DFT results

Calculations on Sn2TaSc3 in P-3m1 with PET-OMAD-S (machine-learned potential) (remark: without LO-TO splitting) yield a highest-frequency Γ mode without LO–TO splitting of 263 cm-1.

Calculations on Ru3Ti3Si2Ge in P-6 with DFT (PBEsol) yield a calculated Eg of 0.00 eV.

Calculations on Mg4Sn3GeP8 in P1 with TPSSh yield a calculated Eg of 2.09 eV.

With DFT (PBEsol), we obtain for Al6PSb5 in Pmmm (P = 4.5 GPa) a near-Fermi-level density of states (DOS, window half-width ≈ 0.4 eV) of 0.465 states/eV per atom.

Calculations on HfZrV4Mo2C6 in Pm (on the lattice of HfZrTa4Mo2C6) with HSE06 hybrid DFT yield a near-Fermi-level density of states (DOS, window half-width ≈ 0.4 eV) of 0.348 states/eV per atom.

Calculations on cubic CaSiO3 perovskite in Pm-3m (at 6 GPa) with DFT-LDA yield an electron effective mass m* of 0.44 m_e.

Calculations on HfMo5 in Cmmm with SevenNet-l3i5 (machine-learned potential) (remark: without LO-TO splitting) yield a highest-frequency Γ mode without LO–TO splitting of 217 cm-1.

Calculations on V5NbC2As2 in Amm2 with DFT (PBEsol) yield an E_f of -0.58 eV per atom.